First-principles data

According to DFT-LDA, 2H-SnS2 (P-3m1) (+1% uniaxial strain along [1-100], other dimensions held) has a calculated minimum direct band gap of 1.364 eV. In the lab, unstrained SnS2 (CdI2 type, P-3m1) shows a smallest direct gap of 2.88 eV (single crystal, forbidden direct transitions, optical absorption). According to MACE-MPA-0 (machine-learned potential), AlScLa2O6 (Fm-3m, #225) has a volume per atom of 12.1 Å³/atom. According to DFT (PBEsol), CrInF4 (P-43m, #215) has a formation energy from the elements of -1.94 eV/atom. According to MACE-MPA-0 (machine-learned potential), TaTi3 (Fm-3m) has a volume per atom of 17.2 Å³/atom.